When hexagonal Cu5Co3Ru2 [P-6m2] is calculated with r²SCAN+rVV10, the N(E) within ~0.4 eV of EF is 0.670 states/eV per atom, the spin polarization near the Fermi level is -9.21 % and the largest on-site spin moment is 1.813 μB.
We ran r2SCAN on a Lu_{Y} center (12-fold site) in hexagonal Y8Te [P-62m] (1 in 24) and found that its N(E) within ~0.4 eV of EF is 1.117 states/eV per atom.
We ran HISS on hexagonal Al2Cu4HfCa [P-6m2] and found that its N(E) within ~0.4 eV of EF is 0.312 states/eV per atom.
When monoclinic AlGe27C4 [Cm] is calculated with r2SCAN, the N(E) within ~0.4 eV of EF is 0.111 states/eV per atom.
When a Ca_{Zr} center in rock-salt zirconium monocarbide [Fm-3m] (1 in 16) is calculated with PBEsol, the N(E) within ~0.4 eV of EF is 0.240 states/eV per atom.
We ran PBEsol on Fe substituting for Co in HfCo6Si6 [P6/mmm] (5.56% Fe) (remark: doubtful: the cells may differ in a second way, such as a distortion that only some of them made, so their differences needn't come from the stated change) and found that its N(E) within ~0.4 eV of EF is 0.555 states/eV per atom.
We ran r2SCAN on monoclinic In2Cu9Sc [C2/m] and found that its N(E) within ~0.4 eV of EF is 0.461 states/eV per atom.
When Au substituting for Ag (14-fold site) in Ag4Zn3 [P6/mmm] (6.25% Au) is calculated with r²SCAN+SOC (remark: doubtful: the cells may differ in a second way, such as a distortion that only some of them made, so their differences needn't come from the stated change), the N(E) within ~0.4 eV of EF is 0.297 states/eV per atom.
We ran r²SCAN+rVV10 on Se substituting for As in In2GaP2As [P-3m1] (1 in 4) and found that its N(E) within ~0.4 eV of EF is 0.388 states/eV per atom.
We ran r2SCAN on orthorhombic Sn2In6Ag3Au5 [Pmm2] and found that its N(E) within ~0.4 eV of EF is 0.311 states/eV per atom.
When a neutral Rh_{i} center in tetragonal PtRhYSi2 [I-4m2] (25-atom cell) is calculated with r2SCAN, the N(E) within ~0.4 eV of EF is 0.447 states/eV per atom.
We ran r²SCAN+SOC on an Y_{Hf} center in tetragonal HfScP2 [I4_1/amd] (1 in 8) and found that its N(E) within ~0.4 eV of EF is 0.293 states/eV per atom.